First-principles data

Crystal	Space group	System	Theory	Remark	Result
B2PAs	P-4m2	-	DFT (r2SCAN)	-	lowest optical-branch frequency at the BZ center (negative for an imaginary mode) 261.2 cm⁻¹
BaScZn	P4/mmm, no. 123	-	DFT (PBEsol)	-	lowest optical-branch frequency at the BZ center (negative for an imaginary mode) 46.61 cm⁻¹
Li2CdSiSe4	I-4	-	r2SCAN+D3(BJ)	-	lowest optical-branch frequency at the BZ center (negative for an imaginary mode) 57.73 cm⁻¹; average high-frequency dielectric constant 5.016; polarization-averaged long-wavelength refractive index 2.240; Δn (ne − no) 0.068
full-Heusler Co2MnGa	-	uniaxial strain ε = +1.6% along [110]	HSE12	doubtful	lowest optical-branch frequency at the BZ center (negative for an imaginary mode) 165.4 cm⁻¹
CdHg2ZnTe4	P-4m2	-	DFT (r2SCAN)	-	lowest optical-branch frequency at the BZ center (negative for an imaginary mode) 22.39 cm⁻¹
Ta2Ge	I4/mmm, no. 139	-	PET-MAD-S 1.6 (machine-learned potential)	-	lowest optical-branch frequency at the BZ center (negative for an imaginary mode) 130.1 cm⁻¹
LaCoP	I41md	-1.6% biaxial strain in the (001) plane	DFT (PBEsol)	-	lowest optical-branch frequency at the BZ center (negative for an imaginary mode) 87.23 cm⁻¹
MgSc2O4	Cmce, no. 64	-	SevenNet-0 (machine-learned potential)	-	lowest optical-branch frequency at the BZ center (negative for an imaginary mode) -178.4 cm⁻¹
TaRuCo	P63/mmc	+3% uniaxial strain along [0001], other dimensions held	DFT (PBEsol)	-	lowest optical-branch frequency at the BZ center (negative for an imaginary mode) 88.16 cm⁻¹
AlBiO3	C2/m, no. 12	-	DFT (r2SCAN)	-	lowest optical-branch frequency at the BZ center (negative for an imaginary mode) 72.95 cm⁻¹
BN	Fmm2, no. 42	strained +2.25% in shear between [001] and [100]	DFT (LDA)	-	lowest optical-branch frequency at the BZ center (negative for an imaginary mode) 760.8 cm⁻¹
Mg3Hg5S5Te3	P3m1, no. 156	-	DFT (PBEsol)	-	lowest optical-branch frequency at the BZ center (negative for an imaginary mode) 11.76 cm⁻¹
NaIrS2	P6_3/mmc, no. 194	-	PET-OMAD-S (machine-learned potential)	-	lowest optical-branch frequency at the BZ center (negative for an imaginary mode) 27.39 cm⁻¹
Hf2TiS2Se4	P3m1, no. 156	(0001) plane strained biaxially by -1.5%	rVV10	-	lowest optical-branch frequency at the BZ center (negative for an imaginary mode) 19.54 cm⁻¹
Pb7Sn3	C2/m, no. 12	(001) plane strained biaxially by -1%	DFT (r2SCAN)	-	lowest optical-branch frequency at the BZ center (negative for an imaginary mode) 19.66 cm⁻¹
LiSnBi	R-3m, no. 166	-	SevenNet-0 (machine-learned potential)	-	lowest optical-branch frequency at the BZ center (negative for an imaginary mode) 32.08 cm⁻¹
GdCuO2	P63/mmc	-2% biaxial strain in the (0001) plane	MACE-MPA-0 (machine-learned potential)	-	lowest optical-branch frequency at the BZ center (negative for an imaginary mode) 32.17 cm⁻¹
Nb5Mo	Cmmm	-3.6% uniaxial strain along [010]	HSEsol	doubtful: differences from other cells or methods may come from unequal k-meshes, smearings or other settings	lowest optical-branch frequency at the BZ center (negative for an imaginary mode) 127.5 cm⁻¹
Sc4SbTe4	C2/m, no. 12	-3% axial strain along [001] at fixed cross-section	DFT (PBEsol)	-	lowest optical-branch frequency at the BZ center (negative for an imaginary mode) 62.96 cm⁻¹
Fe3CuNi2Ge2	Fmmm, no. 69	-	DFT (r2SCAN)	doubtful	lowest optical-branch frequency at the BZ center (negative for an imaginary mode) 85.07 cm⁻¹
HfAu2	I4/mmm, no. 139	-	DFT (PBEsol)	-	lowest optical-branch frequency at the BZ center (negative for an imaginary mode) 99.93 cm⁻¹
SrSn2Sb2	R-3m	-	DFT (PBEsol)	-	lowest optical-branch frequency at the BZ center (negative for an imaginary mode) 38.33 cm⁻¹
Al2In3Ga3N8	P3m1, no. 156	-	DFT (r2SCAN)	-	lowest optical-branch frequency at the BZ center (negative for an imaginary mode) 47.12 cm⁻¹; mean κ_lat (T = 300 K) 54.15 W/mK; phonon thermal conductivity κph in the plane normal to c at 300 K 70.30 W/mK; lattice contribution to the c-axis thermal conductivity at 300 K 21.85 W/mK; direction-averaged lattice contribution to the thermal conductivity at 300 K with every element isotopically pure 56.71 W/mK
Zn2STe	P3m1, no. 156	-	Stillinger-Weber (force field)	-	lowest optical-branch frequency at the BZ center (negative for an imaginary mode) 34.99 cm⁻¹
Mo8Pd	I4/mmm	on the lattice of Nb8Pd	DFT (PBEsol)	-	lowest optical-branch frequency at the BZ center (negative for an imaginary mode) 59.90 cm⁻¹
Pt7Ni2	P-31m, no. 162	+2.4% (11-20) biaxial strain, out-of-plane dimension fixed	DFT (PBEsol)	-	lowest optical-branch frequency at the BZ center (negative for an imaginary mode) 56.51 cm⁻¹
SrCaSe6	P-4, no. 81	-	DFT (PBEsol)	-	lowest optical-branch frequency at the BZ center (negative for an imaginary mode) 48.54 cm⁻¹
HfSn3S6Se2	C2/m	-	DFT (PBEsol)	-	lowest optical-branch frequency at the BZ center (negative for an imaginary mode) 24.62 cm⁻¹; mean κ_lat (T = 300 K) 1.425 W/mK; direction-averaged lattice contribution to the thermal conductivity at 300 K with every element isotopically pure 1.433 W/mK
AlSb	P42/mnm	-	DFT (r2SCAN)	-	lowest optical-branch frequency at the BZ center (negative for an imaginary mode) 15.85 cm⁻¹
Hf2WIn	P4/mmm, no. 123	-	optB88-vdW	-	lowest optical-branch frequency at the BZ center (negative for an imaginary mode) 93.18 cm⁻¹
ZnSiAs2	R3m	at 1.5 GPa	DFT (PBEsol)	-	lowest optical-branch frequency at the BZ center (negative for an imaginary mode) 59.38 cm⁻¹
Ta2V3C2N3	P-6m2, no. 187	-	MACE-MPA-0 (machine-learned potential)	-	lowest optical-branch frequency at the BZ center (negative for an imaginary mode) 53.78 cm⁻¹